When interstitial F in orthorhombic Sb2Se3 [Pnma] (with the pure elements as reservoirs) is calculated with rev-vdW-DF2 with HSE06 band edges (remark: a lower state may be missing; not checked against measurements), the E_form (EF at midgap) is -2.60 eV and the favoured charge state with the Fermi energy at the middle of the band gap is -1 e. When NbC [Fm-3m] (in tension along [110], other stresses relaxed) is calculated with DFT-r2SCAN, the transverse strain perpendicular to the loading direction and to [001] at 1% tensile strain is -0.3 %, the transverse strain perpendicular to the loading direction and to [001] at 2.5% tensile strain is -0.8 %, the transverse strain perpendicular to the loading direction and to [001] at 5% tensile strain is -1.6 % and the transverse strain perpendicular to the loading direction and to [001] at 7.5% tensile strain is -2.2 %. We ran RPBE on rescaled r2SCAN geometries on a single B atom inserted into amorphous W2N (in one cell, at the most stable site, with nearby atoms W 2.23, W 2.23, W 2.24, W 2.25, W 2.29, W 2.36, W 2.53 Å away, without zero-point energy) (remark: not checked against measurements; a learned potential made the glass) and found that its dissolution energy at the most stable site, per atom, with α-rhombohedral B as reference is -2.01 eV. When a single W adatom on Ru(0001) with Ga in a quarter of its top layer is calculated with RPBE (remark: the same calculation in r2SCAN+rVV10 missed its lab check on metal adatoms; the added element's arrangement is assumed), the adatom binding energy relative to the free atom (negative = bound) is -6.126 eV. We ran RPBE ΔSCF on r2SCAN+rVV10 geometries on a surface W atom (bonded to 10 W, and to O and C of the adsorbate; level with the adsorbate-free surface's top heavy atom; one of 2 alike) beside reacted COS (split into CO (on W) and S (on W)) on pristine W(110) (θ = 0.88 nm⁻²) (remark: its lab check passed, but had no case like this; other products may be lower) and found that its BE(W 4f7/2) relative to the Fermi edge with single-line experimental calibration is 31.31 eV and its W 4f7/2 CLS relative to the substrate component is -0.08 eV. We ran ωB97M-V//ωB97X-D3(BJ) on the gas-phase dissociative ionization e⁻ + Si(OMe)3(dmp) → Si(OMe)3⁺ + dmp + 2 e⁻ (dmp: 3-dimethylaminopropyl) (remark: not checked against measurements) and found that its thermochemical reaction threshold ΔE(0 K) is 10.09 eV. When a complex of hydrogen with silicon-site carbon close to where Si4O5N2 meets (001)-oriented Si (at a depth of 3.5 Å in the Si from interface 1) is calculated with DFT-HSE06 (remark: one site in one model; shallow levels aren't counted), the ground-state charge state in the p-type limit (EF at the Si VBM) is 1 e and the most stable charge state for a Fermi level at the Si conduction-band edge is -1 e. We ran HSE06 on r2SCAN geometries on a Ga atom (bonded to 4 O; 2.87 Å from the defect) at interstitial H (charge +1; as a hydroxyl; nearest metals Ga at 2.4 Å, Ga at 2.4 Å, Ga at 2.5 Å, Ga at 2.9 Å and Zn at 3.1 Å) in amorphous Ga-Zn-O with Ga:Zn = 5:1 (remark: such values missed their lab check; a learned potential made the glass) and found that its ⁷¹Ga quadrupolar coupling constant C_Q is 10.5 MHz. When the Rh(PF3) adsorbate on Rh(100) is calculated with r2SCAN+rVV10//rev-vdW-DF2 (remark: the same calculation in rev-vdW-DF2 missed its lab check; a ligand is bound by another atom than usual), the formation energy (reference phases: Rh(s), HF(g), PH3(g), H2(g)) is -2.80 eV. We ran r2SCAN+rVV10 on the reaction O-H* + O-SiMe2Cl* → (O)2SiMe2* + HCl (later ligand exchange; following O-H* + SiMe2Cl2 → O-SiMe2Cl* + HCl; the grafted Si is bonded to one O of the surface) on OH-covered a-SiO2 with 4.1 OH nm⁻² (A = 1.45 nm² per surface cell) (remark: not checked against measurements; one patch of a glass that a learned potential made) and found that its reaction energy to the separated products is 0.57 eV, its ΔE(ads. products), pre-desorption reaction energy is 0.26 eV and its energy of desorption of the gaseous product is 0.31 eV. We ran DFT-r2SCAN on B_i diffusion in tetragonal Nb4N3 [I4/mmm] (along the migration path, B displaces a host N atom and occupies its site) (remark: not checked against measurements; a lower path may have been missed) and found that its 3D migration energy barrier Em without zero-point correction is 4.65 eV and its activation barrier for 3D migration including zero-point vibrational energy is 4.62 eV. When HCOOH* → COOH* + H* on Ir(111) already carrying 2.9 × 10¹⁴ PF3/cm² (in-plane cell area 1.03 nm²) is calculated with rev-vdW-DF2 (remark: this method missed its lab check on clean surfaces' barriers), the activation energy (Ea) relative to the adsorbed reactant state is 0.61 eV, the Ea,rev (from separately adsorbed products) is 1.33 eV and the ΔEa,app (covered − clean), with gas-phase reference states is -0.05 eV. We ran PBEsol ΔSCF on r2SCAN+rVV10 geometries on a C atom (bonded to 3 H and Ga, and to Hf of the surface) of intact adsorbed GaMe3 on amorphous HfO2 with 6.7 F per nm² (coverage 0.84 per nm²) (remark: not checked against measurements; one small patch, and a learned potential made the glass; the surface is metastable, as it has a lower form) and found that its C 1s BE shift relative to C coordinated to 3 H and one Ga in trimethylgallium (TMG) vapor is -0.27 eV. We ran LC-ωPBE-D3(BJ)/SMD//B3LYP-D4 on neutral Si–O bond hydrolysis in Si(OH)F2–OSiH3 (SiO2 cluster model) in water (associative mechanism, in pure water, 6 extra water molecules treated explicitly) (remark: this method missed its lab check) and found that its overall free-energy barrier ΔG‡ (25 °C, largest climb from the reactants or any earlier minimum) is 32.8 kJ/mol and its lg(k/s⁻¹) per bond from Eyring theory in pure H2O at 25 °C is 7.0. When randomly placed Cu atoms on Al sites in Al3Sc [Pm-3m] (5.8 per 100 lattice sites, or 8% of the Al sites) is calculated with DFT-PBEsol, the typical dNN(Cu–Cu) is 3.28 Å, the typical dNN(Cu→Sc) is 2.88 Å, the typical dNN(Cu→Al) is 2.74 Å, the typical dNN(Sc–Sc) is 4.03 Å, the typical dNN(Sc→Al) is 2.84 Å and the typical dNN(Al–Al) is 2.83 Å. We ran DFT-HSE06 on migration of the Ca_B–V_B pair in c-boron nitride (path: the lowest for long-range travel, charge -4) (remark: not checked against measurements) and found that its lowest eigenvalue of the saddle-point elastic dipole tensor relative to the orientation-averaged ground state (positive for lattice expansion) is -26.1 eV, its middle principal value of the elastic dipole difference between the transition state and the orientational average of the ground state, positive for expansion is 1.2 eV and its maximum eigenvalue of the elastic dipole difference P_saddle − ⟨Pgs⟩, with ⟨ ⟩ the average over orientations (positive = expansive) is 26.0 eV.